Computed values

1T-RhTe₂ (space group P3̄m1), r2SCAN-optimized geometry; LAK (remark: without dispersion, so weakly bound layers or chains may lie too far apart); Sharvin conductance per unit area through the (0001) plane: 0.423 ×10¹⁵ S/m²; Sharvin conductance per unit area through the (101̄0) plane: 0.594 ×10¹⁵ S/m²; Sharvin conductance per unit area through the (112̄0) plane: 0.592 ×10¹⁵ S/m²; Sharvin conductance per unit area through the (101̄1) plane: 0.548 ×10¹⁵ S/m²
Si(100)-(2×1) slab with one OH at the same end of every dimer in a row and one H at the opposite end, surface O atom (bonded to H and Si, and to In of the adsorbate; donating an H bond to O; level with the adsorbate-free surface's top heavy atom) beside intact adsorbed InMe3, surface coverage 0.85 nm⁻²; PBEsol ΔSCF on r2SCAN+rVV10 geometries (remark: its lab check passed, but had no case like this); O 1s BE (vs. E_vac of the adsorbate-free surface, one-point calibration to experiment): 536.76 eV
hydroxylated α-Al2O3(0001), with 15.3 bridging OH per nm², reaction O-AlCl2* + H2O → O-AlCl(OH)* + HCl (co-reactant's ligand exchange; following O-H* + AlCl3 → O-AlCl2* + HCl; the grafted Al is bonded to one O and two OH of the surface), 1.37 nm² cell; r2SCAN+rVV10 (remark: not checked against measurements); binding energy before reaction (negative if bound): -0.79 eV; E_rxn (separated products vs. separated reactants): 0.21 eV
gaseous Ni(allyl)2, name: bis(allyl)nickel; ωB97M-V//ωB97X-D3(BJ); Ni 3d contribution to the orbital from which the electron is removed in vertical ionisation: 91 %; Ni 4s contribution to the orbital from which the electron is removed in vertical ionisation: 4 %; √⟨r²⟩ of the orbital emptied upon vertical ionization: 0.9 Å